First-principles data

With r2SCAN+D3(BJ)-ATM, we obtain for H2CdO2 (P-3m1) (-0.5% uniaxial strain along [0001]) an energy relative to the unstrained structure of 0.037 meV atom⁻¹ and a tension-positive uniaxial stress of -0.258 GPa. Calculations on NbSiC₂ (R3m) with PET-MAD-S 1.6 (machine-learned potential) yield a K0 of 196 GPa. With DFT (PBEsol), we obtain for CoAg (P3m1) (-1% biaxial strain in the (0001) plane) a mean atomic volume of 13.5 Å3/atom. Calculations on RuCoSi₂Sb₂ (R3m) (-0.5% biaxial strain in the (0001) plane) with DFT (PBEsol) yield an ε⊥ (normal to the (0001) plane) of 0.865 %. Calculations on ZrSF₂ (P4/mmm) with AM05 yield a C33 of 311.3 GPa, a C44 of 20.66 GPa, a Poisson's ratio νH in the Hill approximation of 0.303, an isotropic aggregate VP of 6.711 km/s, a polycrystalline shear wave velocity of 3.565 km/s and a Debye temperature from elastic wave velocities of 428.2 K. Calculations on InNbC₂ (P6₃mc) (on the lattice of InVC2) with DFT (PBEsol) yield a directionally averaged hole effective mass (harmonic mean) of 0.632 m₀. With TPSS, we obtain for NbNCl (Pmn2₁) a near-Fermi-level density of states (DOS, window half-width ≈ 0.2 eV) of 0.371 states/eV per atom. With SCAN, we obtain for Nb₃MoO₈ (Cmmm) (-3% biaxial strain in the (100) plane) a net magnetic moment μ of 0.21 μ_B/atom. Calculations on LiSrN (P42/mmc) with TPSS yield a calculated band gap of 0.29 eV. With DFT (PBEsol), we obtain for HfSnO₄ (P2₁) (on the lattice of HfTiO4) a me* of 0.75 m₀. With DFT (PBEsol), we obtain for GeSi4C5 (I-4m2) (remark: doubtful) a me* of 0.29 m₀. With vdW-DF-C09, we obtain for ordered AlTe₀.₅Se₀.₅ (P6₃mc) a ΔHf of -0.51 eV atom⁻¹.